{"formula": "P at the Σ17 (410) symmetric tilt grain boundary ([001] tilt axis) in fcc Cu", "case": "0.79 nm² per solute atom", "xc": "RPBE", "remark": "the same calculation in r2SCAN missed its lab check", "segregation energy from a substitutional site in bulk Cu (negative if bound) (most stable site) [eV]": -0.67}
{"formula": "Be + As system (two neutral atoms in free space)", "case": "interaction energy as a fraction of the bare internuclear repulsion, lowest state identified", "xc": "scalar-relativistic r2SCAN", "remark": "not checked against measurements", "screening function (0.8 Å apart)": 0.0272, "screening function (0.9 Å apart)": 0.0201, "screening function (1 Å apart)": 0.0149, "screening function (1.1 Å apart)": 0.0110, "screening function (1.2 Å apart)": 0.00790, "screening function (1.3 Å apart)": 0.00544}
{"formula": "a-TiO2 with a surface OH coverage of 4.1 per nm²", "case": "reaction O-[C5H13O2Si]* + Hf(NMe2)4 → O-Hf(NMe2)3* + [C5H13O2Si]NMe2* (Hf(NMe2)4 = tetrakis(dimethylamido)hafnium) at a full inhibitor layer of trimethoxy(propyl)silane (bound by Si(nPr)(OMe)3 + H* → SiC5H13O2* + CH4O; 2.0 per nm²), less one molecule per cell,, 1.46 nm² surface unit cell", "xc": "optB88-vdW//r2SCAN+rVV10", "remark": "not checked against measurements; one patch of a glass that a learned potential made; other bonds change too", "reaction energy (from the separated reactants to the adsorbed products) [eV]": -0.90}
{"formula": "gaseous Ga(CH2Ph)Cl2", "case": "name: (benzyl)dichlorogallium", "xc": "binary-encounter-Bethe (BEB) theory on Hartree-Fock orbitals with an ωB97M-V threshold", "remark": "not checked against measurements", "total electron-impact ionization cross section at 10 eV [Å²]": 0.304, "total electron-impact ionization cross section at 12 eV [Å²]": 1.01, "total electron-impact ionization cross section at 15 eV [Å²]": 3.28, "total electron-impact ionization cross section at 20 eV [Å²]": 8.29, "total electron-impact ionization cross section at 30 eV [Å²]": 15.6, "total electron-impact ionization cross section at 50 eV [Å²]": 21.7}
{"formula": "1T-hafnium(IV) sulfide", "sg": "P-3m1", "case": "Si(Hf) defect", "xc": "r2SCAN+rVV10 with HSE06 band edges", "remark": "a charge may not be stable", "transition level above valence band (+2/0) [eV]": 0.09, "transition level below conduction band (+2/0) [eV]": 1.77, "transition level above valence band (0/-1) [eV]": 1.56, "transition level below conduction band (0/-1) [eV]": 0.29, "transition level above valence band (-1/-2) [eV]": 1.73, "transition level below conduction band (-1/-2) [eV]": 0.12}
{"formula": "wurtzite-type GaN with magnesium substituted on 8.33% and silicon on 8.33% of the cation sites", "case": "(0001)-oriented film at 0% biaxial strain, single Ga40Mg4Si4N48 special quasirandom structure", "xc": "LDA", "remark": "not checked against measurements", "longitudinal sound speed along c at open circuit [km/s]": 8.23}
{"formula": "oxidative attack of H2O2 on the Si–Si bond of Si(SiH3)(OH)2–SiH3 (a cluster representing silicon) in water", "case": "alternative path (not the lowest found) via multi-step oxidation, 3 extra explicit waters, 1 M etchant", "xc": "ωB97M-V/C-PCM//B3LYP-D4", "remark": "this method missed its lab check", "Gibbs energy barrier at 25 °C (largest rise from the reactants or any minimum reached first) [kJ/mol]": 97.6}
{"formula": "B-doped SiGe (F-43m, 2.2×10²⁰ cm⁻³, 0.926% of Si sites substituted)", "case": "ordered alloy, periodic dopants in charge state q = 0, undoped lattice parameters from r2SCAN, w/o SOC", "xc": "TASK on r2SCAN geometries", "remark": "not checked against measurements", "Fermi level below the valence band edge [eV]": 0.152, "Fermi level below the conduction band edge [eV]": 1.247}
{"formula": "the aqueous cleavage of the Si-H bond of Si(SiH3)3-H (a cluster model of silicon) by HF with HCl", "case": "3 further explicit waters, etchant at 1 mol/L, its parts already together, direct path with no adduct", "xc": "ωB97M-V/C-PCM//B3LYP-D4", "remark": "this method missed its lab check", "Gibbs energy barrier at 25 °C (largest rise from the reactants or any minimum reached first) [kJ/mol]": 107.8, "log10 of the Eyring rate per bond in s⁻¹ (25 °C, 1 mol/L of preassociated etchant)": -6.1}
{"formula": "H2O adsorbed on 4H-SiC(0001), with one OH on each top Si atom", "case": "coverage 1.02 per nm², intact", "xc": "r2SCAN+rVV10", "remark": "an idealized termination", "shortest hydrogen bond (O-H···O, from the surface's H to the acceptor) [Å]": 1.62, "largest change in O-H bond length on adsorption [Å]": 0.015}
{"formula": "diamond cubic elemental silicon", "sg": "Fd-3m", "case": "Al(Si)-Ni(i) complex, lowest-energy configuration for each charge state", "xc": "HSE06", "lowest principal value of the elastic dipole (positive if it expands the crystal) (charge -1, Fermi level at the valence band top) [eV]": 4.1, "middle principal value of the elastic dipole (positive if it expands the crystal) (charge -1, Fermi level at the valence band top) [eV]": 6.0, "highest principal value of the elastic dipole (positive if it expands the crystal) (charge -1, Fermi level at the valence band top) [eV]": 7.1}
{"formula": "baddeleyite-type hafnium(IV) oxide", "case": "As(O) defect, charge +2, spin 1/2, on the O site with 3 Hf at a mean 2.08 Å, about C1 symmetry, nucleus: O with 4 Hf at 2.13 to 2.28 Å, 2.79 Å from the atom with the most spin", "xc": "r2SCAN on HSE06 geometries", "remark": "this charge is never the stable one", "quadrupole coupling eQVzz/h of ¹⁷O [MHz]": 0.63, "net spin on the atom (in its Voronoi cell) [electrons]": 0.047}
{"formula": "OSG (SiCOH) with a Si-CH2-Si to Si-O-Si ratio of 1:3 (Si32C16O48H32 cell)", "case": "one Ar atom, at the bottleneck of one simulation cell, in a ring of 10 Si, 3 C and 7 O atoms, centered 1.68 Å from the nearest atom of the unperturbed glass, shortest contact Ar–H 2.31 Å", "xc": "PBE0-D3(BJ) on r2SCAN+rVV10 geometries", "remark": "not checked against measurements; the glass is a bond-switching model", "barrier to permeation (highest point of the easiest path through the glass, relative to the free gas) [eV]": 1.08, "barrier to diffusion (highest point of the easiest path through the glass, relative to the lowest site) [eV]": 1.32}
{"formula": "α-cristobalite SiO2(101) with 4.9 single silanols per nm²", "case": "C atom (in C12H31AlN3; bonded to 3 H and C; 1.8 Å above the adsorbate-free surface's top heavy atom; one of 3 alike) of reacted Al(NEt2)3 (turned into C12H31AlN3 (with H from the slab, on O)), coverage 0.61 per nm²", "xc": "PBEsol ΔSCF on r2SCAN+rVV10 geometries", "remark": "its lab check passed, but had no case like this; other products may be lower", "core-level C 1s binding energy (from the vacuum level of the adsorbate-free surface, calibrated to one measured line) [eV]": 290.65}
{"formula": "gas-phase reaction Nb(OEt)5 → Nb(OH)(OEt)4 + C2H4", "xc": "PBE0-D3(BJ)", "remark": "not checked against measurements", "activation enthalpy at 298 K (one step) [kJ/mol]": 257.6, "activation entropy at 298 K and 1 bar (one step) [J/(mol K)]": 11}
{"formula": "β-ZrF4 (100) facet", "case": "ligand transfer F* + AlCl(CH3)2 → CH3* + AlFCl(CH3), which hands CH3 to a top Zr atom (originally bonded to 6 F), surface unit cell of 1.54 nm²", "xc": "transition-state theory on rev-vdW-DF2//r2SCAN+rVV10", "remark": "r2SCAN+rVV10 missed its lab check on barriers; a higher saddle may lie on the way; the barrier may be largely the molecule's release from another site; the products lie above the transition state", "log10 of the rate of crossing the barrier in s⁻¹ (from the gas at 1 Torr, per free site, 250 °C)": 3.8, "log10 of the rate of crossing the barrier in s⁻¹ (from the gas at 1 Torr, per free site, 350 °C)": 3.0, "log10 of the rate constant of crossing the barrier in s⁻¹ (from the adsorbed state, 150 °C)": 1.8, "log10 of the rate constant of crossing the barrier in s⁻¹ (from the adsorbed state, 250 °C)": 3.8, "log10 of the rate constant of crossing the barrier in s⁻¹ (from the adsorbed state, 350 °C)": 5.2}